Simulation summary

formula; space group; case; functional; remark; result
polar orthorhombic (Pca21) Hf0.5Zr0.5O2 with Sc on 12.5% of the cation sites and compensating vacancies on 3.12% of the O sites; -; (111) film at -2% biaxial strain, one quasi-random Hf14Zr14Sc4O62 cell, single domain, axis 1 the long one and 3 along the polarization as counted from fluorite; DFT-LDA; "not checked against measurements; the polar phase is strongly distorted; functionals disagree widely"; d33,f (clamped film, out-of-plane) -5.69 pm/V
a single Cu adatom on monolayer MoS2 under 1.5% of biaxial tension; -; -; rev-vdW-DF2; the same calculation in r2SCAN+rVV10 missed its lab check on barriers; adatom migration barrier for hopping in the most favorable direction 0.237 eV
titanium-doped Hf₀.₅Zr₀.₅O₂, monoclinic P21/c polymorph, 12.5% cation-site doping; -; zero pressure, one Hf₁₄Zr₁₄Ti₄O₆₄ SQS; hybrid DFT (HSE06); not checked against measurements; "shortest edge length of the pseudo-cubic unit cell 5.096 angstrom; second-longest pseudocubic lattice parameter 5.149 angstrom; long-axis lattice parameter of the pseudocubic cell 5.290 angstrom"
reaction CCHCHCHCO* + O* → CCHCCHCO* + OH* on the Co(0001) surface; -; -; harmonic transition-state theory on rev-vdW-DF2; this method missed its lab check on barriers; "base-10 logarithm of the per-site forward rate constant in s⁻¹ at 200 °C and unit coverages 0.0; base-10 logarithm of the per-site forward rate constant in s⁻¹ at 300 °C and unit coverages 2.3; base-10 logarithm of the per-site forward rate constant in s⁻¹ at 400 °C and unit coverages 4.0; log10 of the site-normalized backward rate constant in s⁻¹ at unit coverages, 300 °C 4.8"
LaNiSi2; Cmcm; r2SCAN structure, axes c < a < b; hybrid DFT (HSE06); -; "ballistic-limit conductance per cross-sectional area, current crossing the (001) plane 0.577 ×10¹⁵ S/m²; ballistic-limit conductance per cross-sectional area, current crossing the (100) plane 0.496 ×10¹⁵ S/m²; ballistic-limit conductance per cross-sectional area, current crossing the (010) plane 0.391 ×10¹⁵ S/m²; ballistic-limit conductance per cross-sectional area, current crossing the (110) plane 0.495 ×10¹⁵ S/m²; ballistic-limit conductance per cross-sectional area, current crossing the (101) plane 0.524 ×10¹⁵ S/m²; ballistic-limit conductance per cross-sectional area, current crossing the (011) plane 0.571 ×10¹⁵ S/m²"
4H-SiC; P63mc; Mg on Si's site, on the quasi-cubic site of Si, net spin 1 μB at charge -1 and 0 μB at charge -2; DD-r2SCAN; such values missed their lab check; "ΔE_rel at q = -1, initial geometry q = -2 0.36 eV; Huang–Rhys S of the final charge state -1 after a vertical transition at the geometry of charge state -2 5.1; ħω_eff, charge state q = -1, along the -1/-2 configuration coordinate 62 meV; ΔE_rel at q = -2, initial geometry q = -1 0.43 eV; Huang–Rhys S of the final charge state -2 after a vertical transition at the geometry of charge state -1 5.6; ħω_eff, charge state q = -2, along the -1/-2 configuration coordinate 70 meV"
gaseous CoBr(CO)2⁺; -; quartet, cation of: bromodicarbonylcobalt; PBE0-D3(BJ)//ωB97X-D3(BJ); -; electronic energy difference E(doublet) − E(quartet) 0.38 eV
gas-phase dissociation InH(NMe2)2 → InH(NMe2) + NMe2; -; -; ωB97M-V//ωB97X-D3(BJ); not checked against measurements; D_0 2.50 eV
the reaction H2O* + O* → 2 OH* on Ru(0001) precovered with 11.8 O per nm²; -; 1.02 nm² cell; optB88-vdW//rev-vdW-DF2; the same calculation in rev-vdW-DF2 missed its lab check on clean surfaces' barriers; "E_a of the reverse step, with the products adsorbed apart as the reference 0.53 eV; ΔΔE_TS (covered − clean, each vs. gas phase) 1.24 eV"
a-SiO₂ (normal density, bond-switching model); -; reaction Si-O + NH3 → Si-NH2 + H-O of one molecule with one Si-O bond, minimum over the sampled bonds of this type; r2SCAN on r2SCAN+rVV10 geometries; "the same calculation in r2SCAN+rVV10 missed its lab check on reaction energies; the glass is a bond-switching model"; reaction energy relative to the gas-phase molecule and the pristine glass (negative = exothermic) -0.22 eV
isolated W adatom at a close-packed step of the W(110) surface; -; -; transition-state theory on RPBE with r2SCAN+rVV10's prefactor; the same calculation in r2SCAN+rVV10 missed its lab check on barriers; "step-edge diffusion hop rate per path along the lower side of the step at 25 °C 0.011 s⁻¹; step-edge diffusion hop rate per path along the lower side of the step at 100 °C 8.1 s⁻¹; step-edge diffusion hop rate per path along the lower side of the step at 250 °C 16000 s⁻¹; step-edge diffusion hop rate per path along the lower side of the step at 400 °C 1e+06 s⁻¹"
Ni/Si-terminated NiSi(111) with adsorbed PH₂; -; -; RPBE//rev-vdW-DF2; the same calculation in rev-vdW-DF2 missed its lab check; formation energy ΔE_f with respect to gaseous PH₃ and H₂ -0.65 eV
Si-F bond breaking in Si(OH)₃-F (etchant: NH₃, solvent: water); -; 3 added explicit waters, c(etchant) = 1 mol/L, along the associative path; LC-ωPBE-D3(BJ)/SMD//B3LYP-D4; "this method missed its lab check; the change with temperature is unreliable"; log10(k_Eyring/s⁻¹) per bond at 80 °C with 1 mol/L etchant 0.7
single gas-phase pair of neutral Ca and Pb atoms; -; energetically lowest electronic state obtained; scalar-relativistic r2SCAN; -; "highest occupied orbital eigenvalue ε_H at 2.2 Å -3.30 eV; highest occupied orbital eigenvalue ε_H at 2.4 Å -3.76 eV; highest occupied orbital eigenvalue ε_H at 2.6 Å -3.89 eV"
Zr-doped rutile TiO₂ (4 Zr replacing Ti in 8 formula units); -; one SQS supercell relaxed to zero stress, Cm symmetry; r2SCAN+rVV10; "not checked against measurements; its symmetry isn't settled"; "Zr effective coordination number 6; Δr_max(Zr) from the ideal site 0.10 angstrom; Δr_max(O) from the ideal site 0.15 angstrom"
the gas-phase ion-pair formation e⁻ + SiH2(OtBu) → SiH2⁻ + OtBu⁺ (rearranged) + e⁻; -; -; r2SCAN-D4//ωB97X-D3(BJ); not checked against measurements; 0 K thermochemical threshold energy 8.46 eV